DFT results

At the r²SCAN molecular dynamics level, one impact of a neutral 35 eV Ar atom on rearranged form of amorphous SiO2 with F (incident along the normal, aimed at a point 0.1 Å from the middle of the widest gap between the top atoms, on a line that passes 1.84 Å from F 0.5 Å below the top and 1.56 Å from O 1.2 Å below the top, slab at 0 K, depths below the host's highest atom, negative above it) (remark: one trajectory, not a mean; a learned potential made the glass) shows a distance of the incident particle from the nearest target atom 1 fs into the simulation of 3.25 angstrom, a distance of the incident particle from the nearest target atom 6 fs into the simulation of 2.74 angstrom, a distance of the incident particle from the nearest target atom 11 fs into the simulation of 2.31 angstrom, a distance of the incident particle from the nearest target atom 16.1 fs into the simulation of 2.04 angstrom, a distance of the incident particle from the nearest target atom 21.6 fs into the simulation of 1.91 angstrom and a distance of the incident particle from the nearest target atom 27.3 fs into the simulation of 2.09 angstrom.
According to HSE06 on r²SCAN geometries, an O atom (bonded to 1 In and 2 Ga; 2.93 Å from the defect) at an O vacancy holding one H (charge -1; as H on metal; the missing O was bonded to 1 In and 3 Zn; nearest metals Zn at 1.7 Å, Zn at 1.9 Å, Zn at 2.6 Å, In at 3.1 Å and Ga at 3.3 Å) in non-crystalline InGaZnO₄ (remark: such values missed their lab check; a learned potential made the glass; metals trap two of the electrons, and in HSE06 such forms are almost never as stable as charge +1) has a ¹⁷O quadrupole coupling constant (C_Q) of 5.92 MHz.
According to rev-vdW-DF2, cyclo[CH(SiCl₃)CHCHCHCH](ads) → C5H5(ads) + SiCl₃(ads) over Ni/Si-terminated NiSi (111) (remark: this method missed its lab check) has a reaction barrier measured from the adsorbed reactant of 1.27 eV and a transition-state energy relative to the gas-phase reactant of -0.67 eV.
At the r²SCAN+rVV10//rev-vdW-DF2 level, *AlH₂Br → *AlH₂ + *Br on Al₃Ta(110) (Al-terminated) (remark: this method puts whole depositions too far uphill) shows a ΔEr (each adsorbed species calculated separately) of 0.59 eV.